r2SCAN run on Ca3PtN (space group No. 62) finished: single-crystal elastic constant C44 = 30.1 GPa, single-crystal elastic constant C55 = 34.6 GPa, single-crystal elastic constant C66 = 31.5 GPa
r2SCAN+U run on Mn3WO6 (space group No. 148) finished: single-crystal elastic constant C15 = 16.4 GPa
r2SCAN+U run on Mn2FeV3(PO4)6 (space group No. 1) finished: single-crystal elastic constant C11 = 208 GPa, single-crystal elastic constant C12 = 110 GPa, single-crystal elastic constant C13 = 104 GPa, single-crystal elastic constant C22 = 222 GPa, single-crystal elastic constant C23 = 110 GPa, single-crystal elastic constant C33 = 231 GPa
r2SCAN run on Ca2Ir2In3Ga (space group No. 8) finished: single-crystal elastic constant C46 = 2.2 GPa
r2SCAN run on CaBi2O4 (space group No. 12) finished: single-crystal elastic constant C44 = 39.2 GPa, single-crystal elastic constant C55 = 33.2 GPa, single-crystal elastic constant C66 = 17.1 GPa, single-crystal elastic constant C15 = -5.5 GPa, single-crystal elastic constant C25 = -0.7 GPa, single-crystal elastic constant C35 = -19.5 GPa
r2SCAN run on Ba2Ir2In (space group No. 15) finished: single-crystal elastic constant C11 = 97.4 GPa, single-crystal elastic constant C12 = 42.0 GPa, single-crystal elastic constant C13 = 54.9 GPa, single-crystal elastic constant C22 = 77.1 GPa, single-crystal elastic constant C23 = 44.9 GPa, single-crystal elastic constant C33 = 103 GPa
r2SCAN+rVV10 run on C7H6ClNO4S (space group P-1) finished: single-crystal elastic constant C24 = 3.1 GPa, single-crystal elastic constant C25 = -0.3 GPa, single-crystal elastic constant C26 = 6.2 GPa, single-crystal elastic constant C34 = 2.5 GPa, single-crystal elastic constant C35 = -2.0 GPa, single-crystal elastic constant C36 = -1.0 GPa
r2SCAN+rVV10 run on SnBS3 (space group No. 14) finished: single-crystal elastic constant C11 = 37.2 GPa, single-crystal elastic constant C12 = 9.1 GPa, single-crystal elastic constant C13 = 21.0 GPa, single-crystal elastic constant C22 = 83.2 GPa, single-crystal elastic constant C23 = 1.0 GPa, single-crystal elastic constant C33 = 42.9 GPa